When FeB-type manganese monoboride (biaxially strained by +2% in the (100) plane, cell otherwise fixed) is calculated with TM, the magnetic moment is 0.99 μB per atom. Experimentally, unstrained MnB (Pnma) has a saturation moment per atom of 0.97 μB (0 K).
When sulfur dioxide (space group #1) is calculated with rVV10, the calculated VBM–CBM gap is 2.43 eV.
When B2 PdIn ([110] axis strained by +1.6%, remaining dimensions unchanged) is calculated with hybrid DFT (HSE06) (remark: without LO-TO splitting), the highest Γ-point phonon frequency is 139 cm^-1.
We ran rVV10 on Hf2TiSe3Te3 (space group P3m1) (at 1 GPa) (remark: without LO-TO splitting) and found that its highest Γ-point phonon frequency is 252 cm^-1.
We ran TM on PbZn3Te4 (space group #215) and found that its enthalpy of formation is -0.18 eV/atom.
We ran PBEsol+U on ordered Cs0.5Rb1.5NiO2 (space group #38) (remark: doubtful: it includes the strain energy of another functional's geometry) and found that its formation energy referenced to the I4/mmm phases of Cs2NiO2 and Rb2NiO2 is 6.389 meV/atom.
We ran r²SCAN+rVV10 on SrLa2HfO6 (space group #148) and found that its volume is 15.6 Å³/atom.
We ran hybrid DFT (HSE06) on MoZr3Nb2N6 (space group P-6m2) and found that its DOS near E_F (about ±0.4 eV) is 0.330 states/eV per atom.
When MoCo2 (space group Cmcm) (at 5 GPa) is calculated with DFT (r2SCAN), the distance from Mo to its farthest first-shell neighbor is 2.581 Å and the ΔV/V_0 is -1.699 %.
When Mo4Al3Pt (space group Cmm2) is calculated with DFT (r2SCAN), the volume is 15.2 Å³/atom.
When AgSnGaF6 (space group #143) ((0001) biaxial strain, ε = +1.5%) is calculated with BEEF-vdW, the strain energy is 1.124 meV/atom and the average in-plane normal stress (+ tensile, − compressive) is 1.082 GPa.
When Rh3PtAl4 (space group #47) is calculated with PET-OMat-S (machine-learned potential), the lowest ω_opt(Γ) (< 0 if imaginary) is 88.60 cm^-1.